DFT results

crystal; case; theory; remark; bond length C-H [Å]; height above the adsorbate-free surface's top heavy atom [Å]
amorphous SiO2 after drying, with 1.4 free OH/nm² and exposed, strained Si centers; "C atom (bonded to H and 2 N; C-N 1.31 to 1.37 Å) of intact adsorbed 1,2,4-triazole, adsorption density 0.69 nm⁻²"; r2SCAN+rVV10; "one small patch, and a learned potential made the glass; the surface is metastable, as it has a lower form"; 1.08; 0.8